{"formula": "bare Ru(0001) versus methylated amorphous SiO2 (a model of SiOCH), with 2.8 Si-CH3 and 1.4 OH per nm²", "case": "initial uptake of RuO4 after the inhibitor butylamine (100 Pa; a layer with a one-molecule gap in each cell wherever it stays), p_precursor = 10 Pa", "xc": "transition-state theory on rev-vdW-DF2//r²SCAN+rVV10 (no better than guessing on published processes)", "remark": "this method missed its lab check on sticking probabilities; first steps on ideal surfaces, not a film's selectivity; one patch of a glass that a learned potential made; the slab may have a lower form; this approach missed its lab check on selectivity; uptake on Ru(0001) may be too high; uptake on SiOCH may be too low", "base-10 logarithm of the uptake rate on Ru(0001) relative to SiOCH at 150 °C": 13.8, "base-10 logarithm of the uptake rate on Ru(0001) relative to SiOCH at 250 °C": 11.9, "base-10 logarithm of the uptake rate on Ru(0001) relative to SiOCH at 350 °C": 10.6}